Computed values

r2SCAN gives a (301)-oriented Zr3Sn2 surface (No. 127) a work function of 4.05 eV. r2SCAN predicts that the (101) surface of Pd6SnSb (P4/mmm) has a work function of 4.64 eV. RPBE predicts that a (331)-oriented fcc gold surface has a work function of 4.87 eV. Experimentally, Au (Fm-3m) has a work function of 5.32 eV. r2SCAN gives a (331)-oriented Zr5N2 surface (No. 15) a work function of 3.10 eV. r2SCAN predicts that a (10-14)-oriented Nb6Pd7 surface (No. 166) has a work function of 4.14 eV. r2SCAN gives the (101) surface of Sc3SbS (C2/c) a work function of 3.35 eV. r2SCAN gives a (311)-oriented TiNb2 surface (No. 12) a work function of 4.48 eV. r2SCAN gives a (102)-oriented GdNiSb2 surface (No. 129) a work function of 4.37 eV.